Computed values

r2SCAN gives HfFeIr (space group Imma) an electrons per atom (filled shells, Hf 5d) of 3.1, a band centre from the Fermi level (filled shells, Hf 5d) of -2.84 eV, an electrons per atom (filled shells, Fe 3d) of 6.6, a band centre from the Fermi level (filled shells, Fe 3d) of -3.02 eV, an electrons per atom (filled shells, Ir 5d) of 7.9 and a band centre from the Fermi level (filled shells, Ir 5d) of -3.60 eV.

r²SCAN+U gives Ba7CoV6O21Cl4 (space group Cmcm) an electrons per atom (filled shells, O 2p) of 4.9, a band centre from the valence band top (filled shells, O 2p) of -2.47 eV, an electrons per atom (filled shells, Cl 3p) of 5.8 and a band centre from the valence band top (filled shells, Cl 3p) of -1.27 eV.

r2SCAN predicts that BaSi2O2N2 (space group Pbcn) has an electrons per atom (filled shells, Ba 5p) of 5.9, a band centre from the valence band top (filled shells, Ba 5p) of -11.26 eV, an electrons per atom (filled shells, Si 3p) of 1.1, a band centre from the valence band top (filled shells, Si 3p) of -4.43 eV, an electrons per atom (filled shells, O 2p) of 5.3 and a band centre from the valence band top (filled shells, O 2p) of -2.31 eV.

r2SCAN predicts that Y2Pa2Se7 (space group Imm2) has an electrons per atom (filled shells, Y 4d) of 1.8, an electrons per atom (filled shells, Pa 6d) of 2.5, an electrons per atom (filled shells, Pa 5f) of 1.8, a band centre from the valence band top (filled shells, Pa 5f) of -1.29 eV, an electrons per atom (filled shells, Se 4p) of 4.5 and a band centre from the valence band top (filled shells, Se 4p) of -3.29 eV.

r2SCAN gives Zr3MnIr2 (space group Cmmm) an electrons per atom (filled shells, Zr 4d) of 3.1, a band centre from the Fermi level (filled shells, Zr 4d) of -2.85 eV, an electrons per atom (filled shells, Mn 3d) of 5.7, a band centre from the Fermi level (filled shells, Mn 3d) of -2.50 eV, an electrons per atom (filled shells, Ir 5d) of 8.0 and a band centre from the Fermi level (filled shells, Ir 5d) of -3.43 eV.

r2SCAN predicts that Mg2GaPN4 (space group Pmn2_1) has an electrons per atom (filled shells, Ga 4s) of 0.8, a band centre from the valence band top (filled shells, Ga 4s) of -7.73 eV, an electrons per atom (filled shells, Ga 4p) of 1.1, a band centre from the valence band top (filled shells, Ga 4p) of -4.14 eV, an electrons per atom (filled shells, P 3p) of 1.2 and a band centre from the valence band top (filled shells, P 3p) of -5.21 eV.

r²SCAN+U predicts that K2SrNiF6 (space group Pmmn) has an electrons per atom (filled shells, K 3p) of 6.0, a band centre from the valence band top (filled shells, K 3p) of -11.40 eV, an electrons per atom (filled shells, Ni 3d) of 8.1, a band centre from the valence band top (filled shells, Ni 3d) of -1.32 eV, an electrons per atom (filled shells, F 2p) of 5.8 and a band centre from the valence band top (filled shells, F 2p) of -2.46 eV.

r2SCAN predicts that Y2HfNiCu2Al3 (space group Amm2) has an electrons per atom (filled shells, Cu 3d) of 9.6, a band centre from the Fermi level (filled shells, Cu 3d) of -3.49 eV, an electrons per atom (filled shells, Al 3p) of 2.5 and a band centre from the Fermi level (filled shells, Al 3p) of -2.67 eV.